DFT results

At the SevenNet-0 (machine-learned potential) level, a Ca substitutional on Y in tetragonal Pd3YMg2 [P4/mmm] (1/4 substitution) shows a substitution energy E_sub of 0.33 eV.
At the PBEsol level, an As substitutional on Si in trigonal PdSc6Si2 [P31m] (1/6 substitution) (remark: doubtful: the cells may differ in a second way, such as a distortion that only some of them made, so their differences needn't come from the stated change) shows a substitution energy E_sub of -1.17 eV.
According to SevenNet-0 (machine-learned potential), Se substituting for Si in tetragonal SiS2 [I-42d] (1 in 8) has a substitution energy E_sub of 3.01 eV.
According to GAM, a Co substitutional on Cu in tetragonal InCuSiTe4 [I-4] (1/5 substitution) (remark: doubtful: it includes the strain energy of another functional's geometry) has a substitution energy E_sub of 1.13 eV.
At the r2SCAN level, a Li substitutional on Mg in orthorhombic PtLaMg2 [Cmcm] (1/12 substitution) shows a substitution energy E_sub of 0.38 eV.
According to PBEsol, an In substitutional on Ge in tetragonal HgBeGeSe4 [I-4] (1/5 substitution) has a substitution energy E_sub of 0.42 eV.
According to r2SCAN, Sn substituting for Sb (site 1 of 4) in Al7P2AsSb4 [R3m] (1 in 16) has a substitution energy E_sub of 1.23 eV.
At the r2SCAN level, a Cd substitutional on Au (next to 3 Au) in orthorhombic CuAu3La2 [Pmm2] (1/12 substitution) shows a substitution energy E_sub of 0.75 eV.
At the PBEsol level, In substituting for Co in Co2AlSi2 [P-3m1] (1 in 12) shows a substitution energy E_sub of 4.10 eV.
According to r²SCAN+rVV10, a Ni substitutional on Si (site 2 of 3) in orthorhombic SrSi6 [Cmcm] (1/36 substitution) has a substitution energy E_sub of -1.39 eV.
At the LDA level, a Sn substitutional on Sb in orthorhombic CdSr2AsSb [Cmc21] (1/6 substitution) (remark: doubtful: it includes the strain energy of another functional's geometry) shows a substitution energy E_sub of 1.18 eV.
According to HSE06, a Sr substitutional on Ce in hexagonal Al3Ni2Ce [P6/mmm] (1/6 substitution) (remark: doubtful: it includes the strain energy of another functional's geometry) has a substitution energy E_sub of 1.83 eV.
At the r2SCAN level, a Cl substitutional on S in monoclinic Sc4PSe2S [P2/m] (1/4 substitution) shows a substitution energy E_sub of 1.63 eV.
At the r2SCAN level, an In substitutional on Ga (site 2 of 6) in monoclinic Ga6As5Sb [Pm] (1/24 substitution) shows a substitution energy E_sub of 0.22 eV.
At the AM05 level, a Pb substitutional on Bi in monoclinic Rh3GeBi2 [Cm] (1/12 substitution) (remark: doubtful: it includes the strain energy of another functional's geometry) shows a substitution energy E_sub of 0.24 eV.
At the optPBE-vdW level, Sb substituting for Ge in LaAu3Ge [P1] (1 in 7) (remark: doubtful: it includes the strain energy of another functional's geometry) shows a substitution energy E_sub of 0.16 eV.